DFT results

When the 99Ru Mössbauer spectrum of Ca3Ru2Zn9 (Immm) is calculated with DFT-r2SCAN, the isomer shift against Ru metal (Ru) is -0.42 mm/s, the quadrupole coupling (Ru) is 0.11 mm/s, the field gradient Vzz (Ru) is 1.36 ×10²¹ V/m² and the field gradient's asymmetry (Ru) is 0.24.